compound	system	functional	remark	enthalpy relative to the separated reactants at 298 K [kJ/mol]
entrance complex for the TaF4 + SiCl3F abstraction channel of the gas-phase TaF5 + SiCl3 reaction	doublet	r2SCAN-D4//ωB97X-D3(BJ)	not checked against measurements; strong spin-orbit coupling is left out	-22.7
reactant complex of the gas-phase ligand exchange Ir(acac)(CO)2 + AlH3 → IrH(CO)2 + AlH2(acac)	singlet; acac: acetylacetonate	PBE0-D3(BJ)//ωB97X-D3(BJ)	not checked against measurements	-68.0
intermediate in the gas-phase formation of AlHCl2 and AlH2Cl from AlCl3 and AlH3 via ligand exchange	singlet, with both the old and the new bonds	ωB97M-V//ωB97X-D3(BJ)	not checked against measurements	-132.6
the reactant complex of the gas-phase protolysis RhCp(CO)2 + HCOOH → Rh(HCOO)(CO)2 + CpH	singlet	PBE0-D3(BJ)//ωB97X-D3(BJ)	not checked against measurements	-28.9
intermediate in the gas-phase formation of AlF2I and AlFI2 from AlF3 and AlI3 via ligand exchange	singlet, with both the old and the new bonds	ωB97M-V//ωB97X-D3(BJ)	not checked against measurements	-152.7
reactant complex (RC) for the ligand-exchange reaction Rh(CH2CHCH2)3 + AlH(CH3)2 → RhH(CH2CHCH2)2 + Al(CH2CHCH2)(CH3)2 in the gas phase	singlet	PW6B95-D3(BJ)//ωB97X-D3(BJ)	not checked against measurements	-56.2
intermediate in the gas-phase formation of SiHCl3 and Al(CH3)2Cl from SiCl4 and AlH(CH3)2 via ligand exchange	singlet, with both the old and the new bonds	PW6B95-D3(BJ)//ωB97X-D3(BJ)	not checked against measurements	-16.4
pre-reaction complex of the gas-phase ligand exchange TaF5 + SiH3N(CH3)2 → Ta(N(CH3)2)F4 + SiH3F	singlet	PBE0-D3(BJ)//ωB97X-D3(BJ)	not checked against measurements	-110.5
entrance complex for the NbF4 + SiCl3F abstraction channel of the gas-phase NbF5 + SiCl3 reaction	doublet	PBE0-D3(BJ)//ωB97X-D3(BJ)	not checked against measurements	-14.6
gas-phase encounter complex of MoO2Br2 and Si(CH3)(OSiH3)3 leading to MoO2(CH3)Br and SiBr(OSiH3)3	singlet; second reactant: a molecular model of a methyl; surface modeled: a low-k organosilicate	PW6B95-D3(BJ)//ωB97X-D3(BJ)	not checked against measurements	-37.3
the reactant complex of the gas-phase protolysis TiCl4 + (CH3)3CNH2 → Ti((CH3)3CNH)Cl3 + HCl	singlet	ωB97M-V//ωB97X-D3(BJ)	not checked against measurements	-66.5
product complex for the gas-phase ligand-exchange reaction MoOCl4 + Al(CH3)3 → MoO(CH3)Cl3 + Al(CH3)2Cl	singlet	PW6B95-D3(BJ)//ωB97X-D3(BJ)	not checked against measurements	-163.9